r²SCAN+rVV10 gives a free-standing (100) slab of antipolar orthorhombic (Pbca) HfO2 with 6 cation layers (Miller indices referred to a 10.0 × 5.2 × 5.0 Å cell, 2 HCl adsorbed per 26 Å² surface cell on each side) (remark: not checked against measurements) a spacing between cation layers 1 and 2 (counted from the surface, mean of both faces) of 2.287 Å, a spacing between cation layers 2 and 3 (counted from the surface, mean of both faces) of 2.685 Å and a spacing between cation layers 3 and 4 (counted from the surface, mean of both faces) of 2.299 Å.

r²SCAN+rVV10 predicts that a freestanding (110)-oriented monoclinic Hf0.5Zr0.5O2 (P21/c) thin film with a thickness of 8 cation layers (ordering: alternating Hf/Zr planes, surface substitution: O → 2 F, substitutions per face per cell: 1, cell area: 38 Å²) (remark: not checked against measurements) has a spacing between cation layers 1 and 2 (counted from the face with the higher vacuum level) of 1.407 Å, a spacing between cation layers 2 and 3 (counted from the face with the higher vacuum level) of 2.174 Å, a spacing between cation layers 3 and 4 (counted from the face with the higher vacuum level) of 1.487 Å, a spacing between cation layers 4 and 5 (counted from the face with the higher vacuum level) of 2.135 Å, a spacing between cation layers 5 and 6 (counted from the face with the higher vacuum level) of 1.487 Å and a spacing between cation layers 6 and 7 (counted from the face with the higher vacuum level) of 2.170 Å.

r²SCAN+rVV10 gives a freestanding (112)-oriented tetragonal ZrO2 (P42/nmc) thin film with a thickness of 8 cation layers (Miller indices referred to a 3.6 × 3.6 × 5.2 Å cell, 2 H2O adsorbed per 37 Å² surface cell on each side) (remark: not checked against measurements; it may have no barrier to the lower form; only metastable) a spacing between cation layers 1 and 2 (counted from the surface, mean of both faces) of 1.721 Å, a spacing between cation layers 2 and 3 (counted from the surface, mean of both faces) of 1.879 Å, a spacing between cation layers 3 and 4 (counted from the surface, mean of both faces) of 1.813 Å and a spacing between cation layers 4 and 5 (counted from the surface, mean of both faces) of 1.826 Å.

r²SCAN+rVV10 gives an unsupported ultrathin film of rutile-phase TiO2 (P42/mnm) consisting of 7 cation planes parallel to (001) (adsorbate-free) (remark: not checked against measurements) a spacing between cation layers 1 and 2 (counted from the surface, mean of both faces) of 0.946 Å, a spacing between cation layers 2 and 3 (counted from the surface, mean of both faces) of 1.847 Å and a spacing between cation layers 3 and 4 (counted from the surface, mean of both faces) of 1.397 Å.

r²SCAN+rVV10 predicts that a substrate-free (-201) film of beta-Ga2O3 (C2/m) made up of 6 cationic layers (indexed on a 12.2 × 3.0 × 5.8 Å cell, 2×1 cell, with 2 × (O replaced by 2 F) on each face per 45 Å² cell) (remark: not checked against measurements) has a spacing between cation layers 1 and 2 (counted from the surface, mean of both faces) of 1.943 Å, a spacing between cation layers 2 and 3 (counted from the surface, mean of both faces) of 2.815 Å and a spacing between cation layers 3 and 4 (counted from the surface, mean of both faces) of 1.852 Å.

r²SCAN+rVV10 predicts that an unsupported 6-cation-layer slab model of the (11-20) surface of α-Al2O3 (corundum, R-3c) (Miller indices referred to a 4.8 × 4.8 × 13.0 Å cell, 2 HCl adsorbed per 36 Å² surface cell on each side) (remark: not checked against measurements) has a spacing between cation layers 1 and 2 (counted from the surface, mean of both faces) of 2.394 Å, a spacing between cation layers 2 and 3 (counted from the surface, mean of both faces) of 2.377 Å and a spacing between cation layers 3 and 4 (counted from the surface, mean of both faces) of 2.376 Å.